{"compound": "Sc2GeN", "space_group": "P63/mmc", "system": "(10-10) surface, 13.9 Å film", "method": "r²SCAN", "remark": "doubtful: the cell's symmetry or starting geometry may have kept it from a lower structure", "vacuum work function [eV]": 3.58}
{"compound": "TiGeO₄(100) slab", "space_group": "I4̄m2, No. 119", "system": "3.7 Å slab", "method": "r²SCAN", "electron affinity (EA) [eV]": 4.38}
{"compound": "Sr₂Ag₃InBi₄", "space_group": "C222, No. 21", "system": "magnesium substituting for silver (Mg_Ag) (4-fold site), substituted fraction x = 1/9", "method": "SOGGA", "electronic DOS in a window of about ±0.4 eV centered on the Fermi energy [states/eV per atom]": 0.320}
{"compound": "Sc₃RuAl₃Sn₂(101̄0) slab", "space_group": "P6̄2m, No. 189", "system": "18.0 Å slab", "method": "PBEsol", "vacuum work function [eV]": 3.68}
{"compound": "IrRhNiAl3", "space_group": "P3m1", "system": "Si substituting for Al (next to 3 Ir, 2 Ni and 3 Rh), 1 in 18", "method": "mBEEF", "remark": "doubtful: it includes the strain energy of another functional's geometry", "substitution energy E_sub [eV]": 1.05}
{"compound": "Cd3SnPb2As3Sb3", "space_group": "Cm", "method": "r2SCAN+rVV10+SOC", "electronic DOS in a window of about ±0.4 eV centered on the Fermi energy [states/eV per atom]": 0.139}
{"compound": "Sc₂Cu₂Si₃", "space_group": "P2₁/m, No. 11", "system": "neutral antisite copper on the scandium sublattice (Cu_Sc) (9-fold site), relative to the pure elements, supercell of 28 atoms", "method": "PBEsol", "formation enthalpy [eV]": 3.43}
{"compound": "Sc3Sb2S", "space_group": "P-3m1", "system": "(11-20) surface, 5.9 Å film", "method": "HISS", "vacuum work function [eV]": 3.89}
{"compound": "L12 Ni3Fe", "space_group": "Pm-3m", "system": "Rh substituting for Ni, 1 in 24", "method": "r²SCAN", "electronic DOS in a window of about ±0.4 eV centered on the Fermi energy [states/eV per atom]": 0.594, "near-E_F spin polarization [%]": -57.85, "highest spin moment of any atom [μ_B]": 3.158}
{"compound": "ordered Ba₀.₅Ca₀.₅As(112̄0) slab", "space_group": "P6̄m2, No. 187", "system": "7.1 Å slab", "method": "LDA", "remark": "doubtful: it includes the strain energy of another functional's geometry", "surface formation energy [J/m^2]": 0.81}
{"compound": "Ge₃Bi₁₂Si₂Te₁₉", "space_group": "Cm, No. 8", "system": "closely spaced impurity pair", "method": "HSE06", "calculated widest gap in the density of states around E_F [eV]": 0.214, "calculated energy gap between occupied and unoccupied states [eV]": 0.214}
{"compound": "ZnInNO", "space_group": "Pmc2₁, No. 26", "system": "neutral indium-site vacancy (V_In), cell size N_atoms = 32", "method": "r2SCAN+D3(BJ)", "calculated widest gap in the density of states around E_F [eV]": 0.443, "calculated energy gap between occupied and unoccupied states [eV]": 0.000}
{"compound": "RhAu₄(101) slab", "space_group": "I4/m, No. 87", "system": "10.2 Å slab", "method": "HSEsol", "remark": "doubtful: it includes the strain energy of another functional's geometry", "surface formation energy [J/m^2]": 1.57}
{"compound": "CdPtRh2O6", "space_group": "Cmmm", "system": "neutral Rh vacancy, 30-atom cell, from the pure elements", "method": "PBEsol", "formation enthalpy [eV]": 4.16}
{"compound": "Ti₄Co₇Ge₆", "space_group": "Im3̄m, No. 229", "system": "arsenic substituting for germanium (As_Ge), substituted fraction x = 1/12", "method": "r²SCAN", "electronic DOS in a window of about ±0.4 eV centered on the Fermi energy [states/eV per atom]": 0.785}
{"compound": "RbCrVCl₆", "space_group": "P312, No. 149", "method": "MACE-MPA-0 (machine-learned potential)", "atomic volume [Å3/atom]": 29.3}
{"compound": "D019 WIr₃", "method": "HISS", "calculated energy gap [eV]": 0.00}
{"compound": "CoPtNi₂Al₂(110) slab", "space_group": "P4mm, No. 99", "system": "6.0 Å slab", "method": "PBEsol", "⟨d_NN⟩ [Å]": 2.407, "separation of the film's two opposite outermost atomic planes [Å]": 4.325, "minimum interatomic distance [Å]": 2.331}
{"compound": "WIr", "system": "(110)-oriented film, ca. 8 Å thick, outermost iridium exchanged for aluminum", "method": "HSE06", "electronic DOS in a window of about ±0.2 eV centered on the Fermi energy [states/eV per atom]": 0.498}
{"compound": "1T-titanium(IV) selenide", "system": "lutetium substituting for titanium (Lu_Ti), x_Lu = 5.56%", "method": "PBEsol", "electronic DOS in a window of about ±0.4 eV centered on the Fermi energy [states/eV per atom]": 0.321}
{"compound": "Sr₂AuAg₃Al₄", "space_group": "C222, No. 21", "method": "mBEEF", "electronic DOS in a window of about ±0.4 eV centered on the Fermi energy [states/eV per atom]": 0.459}
{"compound": "AuAg₄", "system": "(110)-oriented film, roughly 9 Å in thickness, corresponding to a {210} face of the cubic parent", "method": "HSE06", "electronic DOS in a window of about ±0.2 eV centered on the Fermi energy [states/eV per atom]": 0.234}
{"compound": "Pt₇Cu₂", "space_group": "P3̄1m, No. 162", "method": "r²SCAN", "ΔE_f [eV atom⁻¹]": -0.10}
{"compound": "ScCo2", "space_group": "P63/mmc", "system": "(10-10) surface, 4.1 Å film", "method": "PBEsol", "near-E_F spin polarization [%]": -56.88, "highest spin moment of any atom [μ_B]": 1.372}
{"compound": "Ti₂Sn₃Se₁₀", "space_group": "P1̄, No. 2", "system": "bismuth substituting for selenium (Bi_Se) (site 2 of 5), substituted fraction x = 1/20", "method": "LDA", "electronic DOS in a window of about ±0.4 eV centered on the Fermi energy [states/eV per atom]": 0.309}
{"compound": "ordered In₀.₈₇₅Ga₀.₁₂₅P₀.₅As₀.₅", "space_group": "Pmm2, No. 25", "system": "selenium substituting for arsenic (Se_As) (next to 4 In), substituted fraction x = 1/8", "method": "mBEEF", "remark": "doubtful: it includes the strain energy of another functional's geometry", "substitution energy E_sub [eV]": 0.08}
{"compound": "KTl₂F₇", "space_group": "Cmmm, No. 65", "method": "HSE06+BSE", "binding energy of the lowest zero-momentum exciton [eV]": 0.963, "E_X (lowest bright state) [eV]": 2.977, "BSE refractive index at 589 nm": 1.748}
{"compound": "tetragonal tungstia", "space_group": "P4/ncc, No. 130", "system": "scandium substituting for tungsten (Sc_W), substituted fraction x = 1/8", "method": "PBEsol", "remark": "doubtful", "net spin magnetization integrated over the cell [μ_B]": 2.995}
{"compound": "Cs₃H₂Br", "space_group": "P3̄m1, No. 164", "system": "neutral hydrogen self-interstitial (Hᵢ), relative to the pure elements, supercell of 24 atoms", "method": "optB88-vdW", "remark": "doubtful: it includes the strain energy of another functional's geometry", "formation enthalpy [eV]": 1.20}
{"compound": "Cd₃SSeTe(101̄0) slab", "space_group": "P6₃mc, No. 186", "system": "7.5 Å slab", "method": "PBEsol", "surface formation energy [J/m^2]": 0.25}
{"compound": "AgMnSe₂(112̄0) slab", "space_group": "R3m, No. 160", "system": "3.7 Å slab", "method": "PBEsol", "remark": "not the ground state", "⟨d_NN⟩ [Å]": 2.420, "separation of the film's two opposite outermost atomic planes [Å]": 2.628, "minimum interatomic distance [Å]": 2.344}
{"compound": "Ag₂Pd₃Sn(010) slab", "space_group": "C2/m, No. 12", "system": "4.2 Å slab", "method": "r²SCAN", "electronic DOS in a window of about ±0.2 eV centered on the Fermi energy [states/eV per atom]": 0.502}